Calculated properties

α-quartz SiO2(0001) slab at a geminal hydroxyl coverage of 9.7 OH/nm², etch step (*O)2SiF2 + CH2F2(g) → (*O)SiF3 + *OCH2F (CH2F2 breaking the Si-O back bond), periodic slab with a lateral area of 1.44 nm²; r2SCAN+rVV10; μ⊥(products adsorbed) − μ⊥(initial surface) per cell, positive toward the vacuum -0.12 e Å
Si(111), with one H on each top Si atom, etch step (*Si)SiH2(OH) + H(g) → *Si• + SiH3(OH)(g) (H• breaking the last Si-Si back bond), 1.15 nm² cell; r2SCAN+rVV10; post-reaction outward dipole of the simulation cell minus that of the pre-reaction surface (any gas-phase product excluded) 0.11 e Å
H-terminated Ge(100)-(2×1) (one H per dimer atom), etch step (*Ge)GeF3 + HF(g) + H2O(g) → *GeH + GeF4(g) + H2O(g) (HF breaking the last Ge-Ge back bond, with H2O as the proton's relay; once the site has reacted with 2 HF), periodic slab with a lateral area of 1.28 nm²; r2SCAN+rVV10 (remark: may include the relief of strain in an etched pit); post-reaction outward dipole of the simulation cell minus that of the pre-reaction surface (any gas-phase product excluded) 0.38 e Å